First-principles data

Br in place of one Si atom 3.8 Å below the Co/Si-terminated CoSi2(110) surface | BEEF-vdW on rescaled rev-vdW-DF2 geometries (remark: the same calculation in rev-vdW-DF2 missed its lab check on pure metals) | E$_{f}$(Br_Si) vs. HBr(g) − 0.5 H$_{2}$(g) and solid Si: 3.46 eV
a-Si:H with 10 at.% H (H$_{12}$Si$_{108}$ model), one Kr atom, at one cell's bottleneck, in a ring of 8 Si atoms, centred 2.17 Å from the nearest atom of the undisturbed glass, closest contact Kr to Si 2.82 Å | PBE0-D3(BJ) on r2SCAN+rVV10 geometries (remark: not checked against measurements; a learned potential made the glass; bonds of the glass change; a lower path may be missing) | E$_{TS}$ − E$_{gas}$ for permeation (TS: highest point of the easiest path through the glass, gas: free-gas reference state): 5.30 eV | E$_{TS}$ − E$_{min}$ for diffusion (TS: highest point of the easiest path through the glass, min: lowest-energy site): 5.49 eV
clean Mo(110), Ta atom (bonded to 4 N, and to Mo of the surface) of intact adsorbed Ta(NtBu)(NEt2)3, coverage 0.65 per nm² | PBEsol ΔSCF on r2SCAN+rVV10 geometries (remark: its lab check passed, but had no case like this; its calibration, in a metal, may not carry over; less sure for a transition metal in a compound) | binding energy of the Ta 4f7/2 photoemission line (zero at the Fermi level, calibrated using one measured line): 23.17 eV
Mg+Si co-substituted rocksalt Al$_{0.75}$Sc$_{0.25}$N (cation-site fractions: 4.17% Mg, 4.17% Si), stress-free, one quasi-random Al32Sc12Si2Mg2N48 cell | r2SCAN+rVV10 (remark: this method missed its lab check) | energy above the wurtzite phase: 172.0 meV per formula unit
clean Cu(111), surface Cu atom (bonded to 9 Cu, and to In of the adsorbate; level with the adsorbate-free surface's top heavy atom; one of 3 alike) beside the adsorbed product of the step InMe3 → InMe2* + Me*, coverage 1.14 per nm² | RPBE ΔSCF on r2SCAN+rVV10 geometries (remark: its lab check passed, but had no case like this; the product may have lower forms) | binding energy of the Cu 2p3/2 photoemission line (zero at the Fermi level, calibrated using one measured line): 932.75 eV | Cu 2p3/2 CLS relative to the substrate component: -0.06 eV
amorphous Ga-Zn mixed oxide with a molar Ga-to-Zn ratio of 1:1, Ga atom (with a share of the trapped electrons; neighbours O at 1.87, 1.88 and 2.10 Å; nearest metal Zn at 2.62 Å; 1.49 Å from the defect) at an O vacancy (charge 0; the missing O was bonded to 1 Ga and 2 Zn; nearest metals Ga at 1.5 Å, Zn at 1.6 Å, Zn at 1.8 Å, Zn at 2.9 Å and Zn at 3.8 Å) | r2SCAN (remark: such values missed their lab check; a learned potential made the glass; the sign means little, as η is near 1) | NQCC C_Q for Ga-71: 28.2 MHz | EFG asymmetry parameter η: 0.99
gaseous (COF)2, name: oxalyl fluoride | G0W0@ωB97X-D3(BJ)//ωB97X-D3(BJ) | binding energy of occupied level 7, counted from the highest, with levels of like energy grouped: 18.2 eV | binding energy of occupied level 8, counted from the highest, with levels of like energy grouped: 18.3 eV | binding energy of occupied level 9, counted from the highest, with levels of like energy grouped: 18.7 eV | binding energy of occupied level 10, counted from the highest, with levels of like energy grouped: 19.3 eV
monoclinic ZrO$_{2}$, substitutional osmium on the zirconium site (Os$_\text{Zr}$), charge -3, spin 1/2, about C1 symmetry, nucleus: O with 1 Os at 2.08 Å and 3 Zr at 2.11 to 2.23 Å, 2.08 Å from the atom with the most spin | r2SCAN on HSE06 geometries (remark: this charge is never the stable one) | ¹⁷O quadrupolar coupling constant C$_{Q}$: -3.14 MHz | integrated spin magnetization in the atom's Voronoi volume: 0.013 electrons
fluorinated m-HfO$_{2}$($\bar{1}$11) slab with 18.3 F atoms per nm² of surface, C atom (bonded to 2 F and C; one of 2 alike) of intact adsorbed hexafluorobutadiene, coverage 0.76 per nm² | HSE06 ΔSCF on r2SCAN+rVV10 geometries (remark: its lab check passed, but had no case like this; the surface is metastable, as it has a lower form) | binding energy E$_{b}$ of the carbon 1s level with respect to the vacuum level of the surface without adsorbates (calibrated to one measured line): 295.81 eV
GaInSe$_{2}$Te in a single α-In$_{2}$Se$_{3}$-type layer with bottom-up stacking Se, Ga, Te, In, Se, the polar form is the one with its fourfold metal below, in the reversed form with its fourfold metal above, on the polar form's lattice | PBEsol with spin-orbit coupling (remark: not checked against measurements) | zone-center VBM energy with the top-side vacuum level set to zero: -4.427 eV | CBM energy at the Γ point referenced to the top-surface vacuum level: -4.401 eV
the reaction Sc(acac)3* + H* → Sc(acac)2* + Hacac* on Al/Sc-terminated Al3Sc(111) precovered with 6.9 H per nm², 2.03 nm² cell, Hacac: acetylacetone (enol), acac: acetylacetonate | harmonic transition-state theory on RPBE//rev-vdW-DF2 (remark: the saddle has no imaginary mode on a rigid slab; the layer rearranges into a higher form than its reference, and a lower one may exist; the search may have missed a lower arrangement of the layer; the barrier may be too low, as DFT didn't follow the whole path; DFT didn't follow the whole path; may be too fast, as any rise to the separated fragments isn't counted) | log10(k$_{f}$/s⁻¹) at 200 °C, per site at unit coverages: -13.5 | log10(k$_{f}$/s⁻¹) at 300 °C, per site at unit coverages: -8.9 | log10(k$_{f}$/s⁻¹) at 400 °C, per site at unit coverages: -5.7
amorphous InGaZnO$_{4}$ surface model (OH coverage = 6.9 nm⁻²), band of the Hf-Cl stretch of Cl bonded to Hf (mixed with the motion of the slab's own bonds; one mode per cell) at the reacting site before the step O-HfCl3* + H2O → O-HfCl2(OH)* + HCl (earlier: HfCl4 binds at O-H and loses Cl as HCl), 1.2 nm² cell | r2SCAN+rVV10 (remark: such values missed their lab check in r2SCAN+rVV10; one small patch, and a learned potential made the glass; other bonds also changed, which the equation doesn't show; less sure, as it couples to atoms that were held) | harmonic wavenumber: 391 cm^-1 | harmonic frequency of the deuterated isotopologue (D replacing H): 391 cm^-1
perovskite SrZrO$_{3}$ with 1 Sr replaced by Na and 1 O by F in a supercell of 8 formula units, lowest arrangement found, stress-free, space group Pm | r2SCAN+rVV10 (remark: not checked against measurements) | fraction of O character at the top of the valence band: 0.95 | Zr-projected weight of the conduction band edge: 0.85 | Sr-projected weight of the conduction band edge: 0.08 | O-projected weight of the conduction band edge: 0.07
bare Ge(100), with buckled dimers (p(2×2)), C atom (in C2H6N; bonded to 3 H and N; one of 2 alike) of the adsorbed product of the step Hf(NMe2)3* → Hf(NMe2)2* + NMe2* (earlier: Hf(NMe2)4 dissociates at its bond to NMe2), coverage 0.78 per nm² | PBEsol ΔSCF on r2SCAN+rVV10 geometries (remark: not checked against measurements; the product may have lower forms) | carbon 1s core-electron binding-energy shift relative to C bonded to 3 H and N in gaseous Hf(NMe2)4, averaged over 8 such atoms: -0.83 eV
3R-MoS$_{2}$ [R3m], substitutional scandium on the molybdenum site (Sc$_\text{Mo}$) | DD-RSH-CAM (remark: a charge may not be stable; this method missed its lab check) | lower limit of the stable charge states: -3 e
V_O defect in amorphous In-Ge oxide, In/Ge = 5/1 | HSE06 (relaxed in HSE06) (remark: a learned potential made the glass; probably too shallow; leaves out levels buried in the valence band; some of its traps are shallow in r2SCAN, and may ionise in a larger cell) | standard deviation among sites of the filled Kohn-Sham defect level, charge state 0: 0.41 eV
O interstitial near the amorphous Al$_{2}$O$_{3}$/monolayer MoS$_{2}$ interface, 5.5 Å into the amorphous Al2O3 from interface 1, bonded to 2 Al + 1 O at charge +1, bonded to 3 Al at charge -2, Fermi level at the VBM of monolayer MoS2, against O2 molecules | HISS (remark: one site in one model; not converged with the cell's size; its depth differs with its charge; not checked against measurements) | defect formation energy E$_{f}$ for q = -2: 2.76 eV
amorphous In-Ga mixed oxide with a molar In-to-Ga ratio of 1:2, Ga atom (bonded to 4 O; 3.28 Å from the defect) at an O vacancy (charge 0; the missing O was bonded to 2 In and 1 Ga; nearest metals In at 1.6 Å, Ga at 1.8 Å, In at 2.7 Å, Ga at 3.0 Å and Ga at 3.3 Å) | r2SCAN (remark: not checked against measurements; a learned potential made the glass; with the core hole its sign may differ) | initial-state chemical shift of the Ga 1s binding energy from its mean in the defect-free film: 0.18 eV | initial-state contribution to the Ga 1s binding energy shift, referenced to the same atom with no defect present: -0.17 eV
a Ga vacancy near the interface of pseudomorphic Al0.5Ga0.5N on GaN(0001), 4.1 Å into the Al0.5Ga0.5N from interface 1, the Ga face, (0001), of GaN against Al0.5Ga0.5N, at a site bonded to 4 N | HSE06 (remark: one site in one model; this method missed its lab check) | vertical charge transition level above the GaN VBM (charge -2 → -3): 2.92 eV | E$_{rel}$ (q: -2 → -3, after the vertical transition): 0.78 eV | vertical charge transition level above the GaN VBM (charge -3 → -2): 1.53 eV | E$_{rel}$ (q: -3 → -2, after the vertical transition): 0.60 eV | 1D configuration coordinate offset ΔQ, charge states -2/-3: 1.6 amu^½ Å
boron in-diffusion at the Si/Ti-terminated C54-TiSi$_{2}$(131) surface, axes a < b < c, 1.4 B atoms/nm², from its most stable site on the surface to that up to 2.15 Å deep | rev-vdW-DF2 (remark: not checked against measurements; a lower minimum on the outer side makes the barrier from there higher; the saddle leads to a state with a displaced host atom) | overall energy barrier without zero-point correction: 0.40 eV | ZPE correction to E$_{a}$: -0.02 eV | attempt frequency ν$_{0}$ (T = 300 °C): 7e+12 s⁻¹
Ta [Im-3m], randomly placed Mg atoms on Ta sites, 6.0 per 100 lattice sites | r2SCAN on PBEsol geometries | N(E$_{F}$): 1.1 states/(eV atom)
amorphous In-Ga oxide (In:Ga = 2:1), O atom (neighbours Ga at 1.94 Å (which has 4 O), In at 2.17 Å (5 O), In at 2.18 Å (6 O), In at 2.24 Å (6 O)), defect-free, quenched sample 5, rearranged to a lower form, 1 eV broadening, energy scale calibrated to ZnO's measured peak | r2SCAN with a full core hole (remark: not checked against measurements; a learned potential made the glass) | O K-edge σ$_{abs}$ at peak 1 of 2: 1.62 Mb | O K-edge XANES peak height (absolute cross section, 2nd of 2 peaks): 0.71 Mb
antipolar orthorhombic (Pbca) ZrO2 with Ba on 6.25% of the cation sites and Nb on 12.5% of the cation sites, stress-free, one quasi-random Zr26Nb4Ba2O64 cell | HSE06 on r2SCAN+rVV10 geometries (remark: not checked against measurements) | ΔE$_{HOMO}$ relative to the polar Pca2_1 phase, aligned at the anions: 0.03 eV | conduction-band-minimum shift from the polar Pca21 phase's value, anion-aligned: -0.07 eV
gaseous V(SMe)4⁺, cation of: tetrakis(methanethiolato)vanadium | ωB97M-V//ωB97X-D3(BJ) | spin multiplicity of the ground state: 1